| Crystal | Space group | Theory | Result |
|---|---|---|---|
| AgCl8K2Pu | P2/m | r²SCAN+rVV10 | Ag–Cl nearest-neighbor distance 2.37 angstrom; Pu–Cl nearest-neighbor distance 2.58 angstrom; K–Cl nearest-neighbor distance 3.02 angstrom |
| Cs2CuPu3O12 | C2/m | DFT (r2SCAN) | Pu–O nearest-neighbor distance 1.81 angstrom; Cu–O nearest-neighbor distance 1.93 angstrom; Cs–O nearest-neighbor distance 3.12 angstrom |
| C3Fe17Tb2 | R-3m | DFT (r2SCAN) | Fe–C nearest-neighbor distance 1.89 angstrom; Fe–Fe nearest-neighbor distance 2.41 angstrom; Tb–C nearest-neighbor distance 2.52 angstrom |
| Au3Hf2 | I4/mmm | DFT (r2SCAN) | Hf–Au nearest-neighbor distance 2.85 angstrom |
| In2Te6Zr3 | C2/m | r²SCAN+rVV10 | Zr–Te nearest-neighbor distance 2.92 angstrom; In–Te nearest-neighbor distance 3.23 angstrom |
| Y2Co2Si | C2/c | DFT (r2SCAN) | Co–Co nearest-neighbor distance 2.34 angstrom; Co–Si nearest-neighbor distance 2.44 angstrom; Y–Co nearest-neighbor distance 2.83 angstrom |
| CuSc6Zn5 | Cmmm | DFT (r2SCAN) | Sc–Cu nearest-neighbor distance 2.83 angstrom; Sc–Zn nearest-neighbor distance 2.86 angstrom |
| HfI6K2O18 | R-3 | DFT (r2SCAN) | I–O nearest-neighbor distance 1.81 angstrom; Hf–O nearest-neighbor distance 2.07 angstrom; K–O nearest-neighbor distance 2.87 angstrom |
| Fr2Pa2S5 | Cmce | r²SCAN+rVV10 | Pa–S nearest-neighbor distance 2.73 angstrom; Fr–S nearest-neighbor distance 3.49 angstrom |
| Ti4CuZn3 | P4/mmm | DFT (r2SCAN) | Ti–Cu nearest-neighbor distance 2.74 angstrom; Ti–Zn nearest-neighbor distance 2.74 angstrom |
| Rb2MnPu2Se6 | C2/m | r²SCAN+rVV10 | Mn–Se nearest-neighbor distance 2.71 angstrom; Pu–Se nearest-neighbor distance 2.83 angstrom; Rb–Se nearest-neighbor distance 3.41 angstrom |
| Br8CaNa3Tl3 | R-3m | r²SCAN+rVV10 | Ca–Br nearest-neighbor distance 2.90 angstrom; Na–Br nearest-neighbor distance 2.96 angstrom; Tl–Br nearest-neighbor distance 3.29 angstrom |
| Se4Ta2Ti | C2/m | DFT (r2SCAN) | Ta–Se nearest-neighbor distance 2.57 angstrom; Ti–Se nearest-neighbor distance 2.59 angstrom |
| B4BeSc | Pbam | DFT (r2SCAN) | B–B nearest-neighbor distance 1.67 angstrom; Be–B nearest-neighbor distance 2.14 angstrom; Sc–B nearest-neighbor distance 2.47 angstrom |
| VWMo | Amm2 | DFT (r2SCAN) | Mo–Mo nearest-neighbor distance 2.67 angstrom; V–Mo nearest-neighbor distance 2.67 angstrom; V–W nearest-neighbor distance 2.67 angstrom; W–W nearest-neighbor distance 2.68 angstrom |
| LiCd2InS4 | Cm | DFT (r2SCAN) | Li–S nearest-neighbor distance 2.41 angstrom; In–S nearest-neighbor distance 2.43 angstrom; Cd–S nearest-neighbor distance 2.49 angstrom |
| Mo2Na2O7 | Cmce | DFT (r2SCAN) | Mo–O nearest-neighbor distance 1.72 angstrom; Na–O nearest-neighbor distance 2.36 angstrom |
| CaCs3I8In3 | R-3m | r²SCAN+rVV10 | Ca–I nearest-neighbor distance 3.16 angstrom; In–I nearest-neighbor distance 3.47 angstrom; Cs–I nearest-neighbor distance 3.77 angstrom |
| HfZrFe2 | P4/mmm | DFT (r2SCAN) | Hf–Fe nearest-neighbor distance 2.73 angstrom; Zr–Fe nearest-neighbor distance 2.74 angstrom |
| Rh6SbZn5 | Immm | DFT (r2SCAN) | Rh–Zn nearest-neighbor distance 2.56 angstrom; Rh–Sb nearest-neighbor distance 2.61 angstrom |
| SnSb2Te3 | P-3m1 | r²SCAN+rVV10 | Sb–Sb nearest-neighbor distance 2.90 angstrom; Sn–Te nearest-neighbor distance 2.98 angstrom; Sb–Te nearest-neighbor distance 3.01 angstrom |
| Pd12TaZn3 | P4/mmm | DFT (r2SCAN) | Pd–Zn nearest-neighbor distance 2.70 angstrom; Pd–Pd nearest-neighbor distance 2.74 angstrom; Ta–Pd nearest-neighbor distance 2.74 angstrom |
| Hf2NPt | Cmcm | DFT (r2SCAN) | Hf–N nearest-neighbor distance 2.22 angstrom; Hf–Pt nearest-neighbor distance 2.72 angstrom |
| B3H12Sc | Fm-3c | DFT (r2SCAN) | B–H nearest-neighbor distance 1.22 angstrom; Sc–H nearest-neighbor distance 2.18 angstrom |
| NiPd2Te4 | C2/m | DFT (r2SCAN) | Ni–Te nearest-neighbor distance 2.64 angstrom; Pd–Te nearest-neighbor distance 2.71 angstrom |
| PbZn2F6 | P-31m | DFT (r2SCAN) | Zn–F nearest-neighbor distance 2.03 angstrom; Pb–F nearest-neighbor distance 2.48 angstrom |
| PbCuHgO4 | Imma | r²SCAN+U | Cu–O nearest-neighbor distance 1.99 angstrom; Pb–O nearest-neighbor distance 2.17 angstrom; Hg–O nearest-neighbor distance 2.23 angstrom |
| V3Cr3C | Fd-3m | DFT (r2SCAN) | V–C nearest-neighbor distance 2.04 angstrom; Cr–Cr nearest-neighbor distance 2.35 angstrom |
| Pa(BH4)3 | Fm-3c | DFT (r2SCAN) | B–H nearest-neighbor distance 1.23 angstrom; Pa–H nearest-neighbor distance 2.40 angstrom |
| AgCa2Ge4Pt3 | P-4m2 | DFT (r2SCAN) | Pt–Ge nearest-neighbor distance 2.45 angstrom; Ag–Ge nearest-neighbor distance 2.57 angstrom; Ca–Ge nearest-neighbor distance 3.30 angstrom |
| Ba3MgPt2O9 | P-3m1 | DFT (r2SCAN) | Pt–O nearest-neighbor distance 1.95 angstrom; Mg–O nearest-neighbor distance 2.09 angstrom; Ba–O nearest-neighbor distance 2.86 angstrom |
| AlBa2BiSb | Pmmn | r²SCAN+rVV10 | Al–Sb nearest-neighbor distance 2.62 angstrom; Al–Bi nearest-neighbor distance 2.81 angstrom; Ba–Sb nearest-neighbor distance 3.56 angstrom |